First-principles data

Within r2SCAN+rVV10, Pd on Mg's site in MgZnSe2 (space group P-4m2) (an ordered alloy) (remark: the spin is unsure) is found to have a number of singly occupied orbitals in the 0 charge state of 2, a number of singly occupied orbitals in the -1 charge state of 1, a number of singly occupied orbitals in the -2 charge state of 0.0, a μ_Pd in the PAW sphere at defect charge state q = 0 of 0.91 μ_B and a μ_Pd in the PAW sphere at defect charge state q = -1 of 0.59 μ_B.